free pair of neutral sulfur and indium atoms, lowest-lying state found, measured from the free-atom dissociation limit by scalar-relativistic LDA (remark: not checked against measurements) => energy relative to the separated atoms at R = 1.3 Å 30.56 eV, energy relative to the separated atoms at R = 1.4 Å 18.75 eV, energy relative to the separated atoms at R = 1.5 Å 10.63 eV, energy relative to the separated atoms at R = 1.6 Å 5.070 eV, energy relative to the separated atoms at R = 1.8 Å -1.087 eV, energy relative to the separated atoms at R = 2 Å -3.500 eV
bare Ru(0001) slab, reaction Ru(EtCp)(NC4H4) → Ru(EtCp)* + NC4H4* (Ru(EtCp)(NC4H4) = (ethylcyclopentadienyl)(pyrrolyl)ruthenium) at a full inhibitor layer of aniline (bound by aniline → C6H6N* + ½ H2; 1.9 per nm²), less one molecule per cell,, 1.57 nm² supercell by optB88-vdW//r2SCAN+rVV10 (remark: not checked against measurements) => ETS relative to the separated reactants -2.54 eV, activation energy Ea referenced to the adsorbed state 0.72 eV, inhibitor-induced shift in transition-state energy (inhibited minus uninhibited surface, each at its best site) 0.60 eV, final-state energy with products adsorbed, relative to reactants at infinite separation -2.71 eV
amorphous Ga2O3 (a-Ga2O3), Ga atom (bonded to 4 O; 3.22 Å from the defect) at an O vacancy (charge 0; the missing O was bonded to 3 Ga; nearest metals Ga at 1.3 Å, Ga at 1.8 Å, Ga at 1.9 Å, Ga at 3.2 Å and Ga at 3.4 Å) by LAK on r2SCAN geometries (remark: such values missed their lab check; a learned potential made the glass; includes a lasting rearrangement of the glass) => ⁷¹Ga C_Q 16.8 MHz
SnO2 (rutile, P4₂/mnm, clean (110) surface), reaction Sn(OCH3)2* + CH3OH(g) → Sn(OCH3)3* + H* (on O) at a top Sn atom (originally bonded to 5 O), 1.29 nm² surface cell by r2SCAN+rVV10 (remark: not checked against measurements; a state may be metastable; sensitive to the slab's thickness) => ligand uptake energy (negative = exothermic) -0.86 eV
hydroxylated monoclinic HfO2(001) with 7.6 bridging OH/nm², reaction O-H* + MoO2Cl2 → O-MoO2Cl* + HCl (first ligand exchange), 1.06 nm² surface cell by r2SCAN+rVV10 (remark: this method missed its lab check on barriers; a lower path may exist) => Ea (relative to the adsorbed state) 1.83 eV, ETS relative to separated reactants -0.27 eV, reverse barrier from the adsorbed products 1.55 eV
hafnium in P6_3/mmc, γ-line for a rigid shift of 1/3[2-1-10] on the (0001) plane by r²SCAN (remark: not checked against measurements) => unstable stacking energy, atoms relaxed only perpendicular to the fault plane 637 mJ/m², normalized displacement at the GSFE curve maximum, with atoms relaxed only normal to the fault plane 0.5, τ_max (relaxed only along the normal) 7.42 GPa
amorphous SiO2 with 4.1 OH/nm², reaction [C2H3O2]* + Ru(acac)2(CO)2 → [C2H3O2]Ru(acac)2(CO)* + CO (Ru(acac)2(CO)2 = bis(acetylacetonato)dicarbonylruthenium) at a full inhibitor layer of acetic acid (bound by AcOH + OH* → C2H3O2* + H2O; 3.4 per nm²), 1.45 nm² supercell by HSE06-D3(BJ)//r2SCAN+rVV10 (remark: not checked against measurements; an unconfirmed saddle; one patch of a glass that a learned potential made; the slab has a lower form) => ETS relative to the separated reactants 1.24 eV
reaction MoCl5(g) → Mo(s) + 5/2 Cl2(g) by CCSD(T) with measured sublimation enthalpies => ΔrH(298 K) 3.91 eV
gas-phase reaction SiMe4 + HF → SiMe3F + CH4 by transition-state theory on ωB97M(2)//PBE0-D3(BJ) (remark: not checked against measurements; the barrier from the reactants' complex may be much higher) => log10 of the rate per molecule in s⁻¹ at a co-reactant partial pressure of 100 Pa and 200 °C -13.5, log10 of the rate per molecule in s⁻¹ at a co-reactant partial pressure of 100 Pa and 300 °C -10.6, log10 of the rate per molecule in s⁻¹ at a co-reactant partial pressure of 100 Pa and 400 °C -8.5
amorphous Si3N4 with 4.3 NH2 and 4.3 NH per nm², inhibitor layer of pivalic acid (bound by tBuCOOH + NH2* → C5H9O2* + NH3), 1.16 nm² cell by r2SCAN+rVV10 (remark: this method missed its lab check on layers' densities and losses; one patch of a glass that a learned potential made; the slab has a lower form) => saturation packing density, limited by available sites or by a loss of over 0.6 eV in energy gain relative to the first molecule 3.4 molecules per nm²
chd adsorbed on Al-terminated γ-TiAl(110), chd: 1,3-cyclohexadiene by detailed balance with unit sticking on optB88-vdW//rev-vdW-DF2 (remark: the same calculation in rev-vdW-DF2 missed its lab check on binding energies) => log₁₀ of the desorption rate coefficient in s⁻¹ at 200 °C 9.2, log₁₀ of the desorption rate coefficient in s⁻¹ at 300 °C 10.3, log₁₀ of the desorption rate coefficient in s⁻¹ at 400 °C 11.1
surface-bound MoOBr4 on silicon-terminated tetragonal MoSi2(112) by rev-vdW-DF2 (remark: the surface itself rearranges; some starts fell apart, so it may be short-lived) => minimum adsorbate–surface Mo–Si distance 2.53 Å, minimum Mo-Mo bond length between adsorbate and surface 3.32 Å, minimum adsorbate–surface Br–Si distance 2.35 Å, minimum adsorbate–surface O–Si distance 1.66 Å, longest Mo-Br bond length in the adsorbate 2.75 Å, intra-adsorbate Mo–O bond length 1.94 Å